Q: What does r²SCAN+rVV10 give for SrBi2Ta2O9(100) (Cmc21)/Ag2ZnSnS4(001) (I-42m)?
A: The W_sep is 0.506 J/m2, the d_min (film–substrate) is 2.49 Å and the interface dipole is 0.281 eV.

Q: What does r²SCAN give for a Mo3Lu electrode on a-ZrO2 (remark: a learned potential made the glass)?
A: The electrode work function (WF) after interface cleavage is 3.36 eV and the rigid work of separation is 3.43 J/m2.

Task: estimate the r²SCAN+rVV10 result for LiRhO2(10-14) (R-3m)/CuGaSe2(101) (I-42d).
Answer: W_sep 0.820 J/m2, d_min (film–substrate) 1.93 Å and interface dipole -0.750 eV

Task: estimate the r²SCAN+rVV10 result for Pd(111) (Fm-3m)/CaZn2P2(0001) (P-3m1) (remark: this method failed a lab check: work of separation).
Answer: W_sep 2.19 J/m2

Q: What does r²SCAN+rVV10 with HSE06 band edges give for the SmSI(0001) (R-3m)/PbTi3O7(001) (P21/m) interface (remark: 4f levels left out)?
A: The hole barrier from SmSI into PbTi3O7 is 0.615 eV and the electron barrier from PbTi3O7 into SmSI is 0.505 eV.

Task: estimate the r²SCAN+rVV10 result for a bilayer with BN on top of InSe.
Answer: binding energy Eb 13.7 meV Å⁻², interlayer distance 3.49 Å and interface dipole -0.137 eV

Task: estimate the r²SCAN+rVV10 with HSE06 band edges result for I4/mmm Ba4As2O(001) on R-3c GaF3(10-14).
Answer: hole barrier from Ba4As2O into GaF3 7.95 eV and electron barrier from GaF3 into Ba4As2O 1.32 eV

Q: What does r²SCAN+rVV10 give for Nd2O2S(0001) (P-3m1)/Si(111) (Fd-3m), coincidence cell 4?
A: The d_min (film–substrate) is 1.73 Å.

Q: What does a dielectric-dependent hybrid + spin-orbit coupling give for the LaGaO3/K0.5Ag0.5TaO3 heterojunction on BaTiO3(001) (remark: this method failed a lab check: barrier for electrons)?
A: The electron barrier from LaGaO3 into K0.5Ag0.5TaO3 is -1.66 eV.

Q: What does r²SCAN give for Ca3Pt on amorphous HfO2 (remark: a learned potential made the glass; this method failed a lab check: effective work function on HfO₂)?
A: The effective metal work function is 3.30 eV.

Q: What does r²SCAN give for the (1 0 -1) η2-AlCu surface (C2/m, No. 12)?
A: The γ_surf is 1.45 J/m2.

Q: What does r²SCAN+rVV10 give for Sr2Si(100) (Pnma)/YN(100) (Fm-3m)?
A: The W_sep is 0.637 J/m2, the d_min (film–substrate) is 2.65 Å and the interface dipole is -0.215 eV.